| crystal | system | functional | remark | result |
|---|---|---|---|---|
| COOH adsorbed on the Al/Ni-terminated NiAl(110) surface | - | optB88-vdW//rev-vdW-DF2 | the same calculation in rev-vdW-DF2 missed its lab check | formation energy (against H2O(g), CH4(g) and H2(g)) 1.27 eV |
| an O vacancy near the interface of SiO2 on Si3N4 | 5.1 Å into the amorphous SiO2 from interface 1, at a site bonded to 2 Si, Fermi level at the VBM of amorphous Si3N4, against O2 molecules | HISS | one site in one model; includes a wider rearrangement of the stack; not converged with the cell's size; not checked against measurements | formation energy (charge +2) 2.99 eV |
| MoCp(CO) adsorbed on Mo(321) | - | optB88-vdW//rev-vdW-DF2 | the same calculation in rev-vdW-DF2 missed its lab check | formation energy (against Mo(s), CH4(g), H2O(g) and H2(g)) 3.86 eV |
| atomic O on CHC-precovered Rh(111) (4.0 CHC/nm²) | A = 1.01 nm² | r2SCAN+rVV10//rev-vdW-DF2 | the same calculation in rev-vdW-DF2 missed its lab check on clean surfaces; the surface itself rearranges; the slab's lower magnetic state isn't used | formation energy (against H2O(g) and H2(g)) 0.50 eV; change in adsorption energy from the clean surface (positive if weaker) 0.34 eV |